Formula, Symmetry, Functional, Remark, Result
TaPt, Pmma, DFT-HSE06, -, formation enthalpy -0.74 eV/atom
Ag3VTe4, P-43m, DFT-r2SCAN, without LO-TO splitting, ω_max(Γ) 261 cm^-1
KHS, R3m, DFT-PBEsol, -, calculated Eg 3.20 eV
Ca4PBiBr2, P2/m, r2SCAN+D3(BJ)-ATM, -, calculated Eg 1.01 eV